formula & symmetry & system & functional & remark & result & observed \\
\hline
AgAu3Zn2 & P4/mmm & - & r²SCAN & - & mass per unit volume 14.15 g cm⁻³; average nearest-neighbor distance 2.733 angstrom; a-axis length 3.045 angstrom; c lattice constant 10.50 angstrom; ⟨d⟩ from the Zn site to its 12 NNs 2.822 angstrom & - \\
Au2PdZn & P4mm & - & r²SCAN+rVV10 & - & cell volume per atom 15.7 A^3/atom & - \\
NbGa3 & I4/mmm & - & HSE & - & DOS near E_F (about ±0.2 eV) 0.099 states/eV per atom & - \\
InRbSe & Cmcm & uniaxial strain ∥ [010]: +2% & HSE & doubtful: the run may have ended in a false, metastable or unconverged electronic or spin state & theoretical band gap 0.39 eV & - \\
KBrF2 & C2/m & - & AFQMC & - & energy of cohesion 2.815 eV atom⁻¹ & - \\
AlIrV6 & Pm-3 & - & AM05 & - & E_form -0.35 eV atom⁻¹ & - \\
AsCdSbSr2 & Cmc21 & +0.5% (010) biaxial strain & r²SCAN & - & cell volume per atom 31.7 A^3/atom & - \\
zinc-blende ZnS & F-43m & +3% shear strain between [110] and [001] & mBJ & - & theoretical E_g (direct) 3.640 eV & unstrained ZnS (sphalerite, F-43m): band gap = 3.6 eV (at Γ) \\
ZrTa2NbSi2 & Cm & - & HSEsol & - & theoretical band gap 0.00 eV & - \\
CaCl4Cu2 & P-42m & - & r²SCAN & - & wavenumber of the lowest-lying optical phonon at the Brillouin zone centre (negative if imaginary) 34.53 cm⁻¹; orientationally averaged electronic relative permittivity ε_r,∞ 3.303; long-wavelength index of refraction (isotropic average) 1.817; linear birefringence (e-ray index minus o-ray index) -0.031 & - \\
PtS2SnTe2 & P3m1 & - & r²SCAN & doubtful: it includes the strain energy of another functional's geometry & E_form -0.44 eV atom⁻¹ & - \\
theta-tantalum nitride & P-6m2 & - & HSE & - & DOS near E_F (about ±0.4 eV) 0.024 states/eV per atom & - \\
Cd3MgS7Zn3 & R3m & - & GGA-PBEsol & - & static dielectric constant ε_0 9.2 & - \\
CdSSe2Zn2 & Cm & uniaxial strain ∥ [100]: +3% & r²SCAN & - & theoretical band gap 1.45 eV & - \\
ZrInAl2 & I-4m2 & - & GGA-PBEsol & - & E_form -0.40 eV atom⁻¹ & - \\
Zn7S4Se3 & R3m & - & r²SCAN & - & cell volume per atom 20.9 A^3/atom & - \\